At the r2SCAN, static, by perturbation theory level, cristobalite-type boron phosphate shows a powder-averaged static d of 0.73 pm/V and a largest static d for like polarisations of 1.00 pm/V.
According to r2SCAN+rVV10, averaged at 300 K, HfSb2O6 (space group P3) has a mean hole mass of 0.63 mₑ.
At the DFT (r2SCAN) level, PdCu2Cd (space group P4/mmm) shows a volume of 14 Å³/atom.
According to DFT (r2SCAN), NiAs-type TiTe (space group P63/mmc) has an energy of formation of -0.7 eV/atom.
According to DFT (r2SCAN), trigonal NaLi3(SO4)2 (space group #147) has an energy of formation of -2.0 eV/atom.
According to Boltzmann equation in PET-MAD, on a structure that the potential relaxed and DFT didn't, monoclinic HfTiS6 (space group #11) (temperature: 300) has a mean lattice thermal conductivity at 300 K by the Boltzmann equation in a learned potential of 7.72 W/(m K), a lattice thermal conductivity in its best direction at 300 K by the Boltzmann equation in a learned potential of 15.14 W/(m K), a lattice thermal conductivity in its worst direction at 300 K by the Boltzmann equation in a learned potential of 0.70 W/(m K), a ratio of the best direction's lattice thermal conductivity to the worst's at 300 K by the Boltzmann equation in a learned potential of 21.51, a mean lattice thermal conductivity with one isotope of each element at 300 K by the Boltzmann equation in a learned potential of 7.79 W/(m K) and a mean width of the phonons, as a share of their frequency, at 300 K by the Boltzmann equation in a learned potential of 2.2 %.
According to DFT (r2SCAN), cubic Ti6PdSb (space group #200) has an energy of formation of -0.4 eV/atom.
According to scattering in proportion to the density of states in PBEsol with spin-orbit coupling, cubic Li2TbGa (space group #225) (temperature: 300) has a Seebeck coefficient without doping at 300 K, with scattering in proportion to the density of states of -29 μV/K.
At the hybrid DFT (HSE06) level, LiAuSe (space group Cmcm) shows a calculated least direct gap of 2.87 eV, a density of 6.74 g/cm³ and an energy above competing phases of 38 meV/atom.
At the r2SCAN+rVV10 level, BaSnS2 (space group P21/c) (remark: without LO-TO splitting) shows a top optical phonon of 291 cm-1.
According to DFT (r2SCAN), tetragonal KIn2Sn2 (space group #139) has a density of 5.37 g/cm³, an energy above competing phases of 33 meV/atom, a cohesive energy of 2.64 eV/atom and a states at Fermi level of 0.25 per eV per atom.
At the DFT (r2SCAN) level, RbMgAlF6 (space group Imma) shows a net moment of 0.0 μB/atom.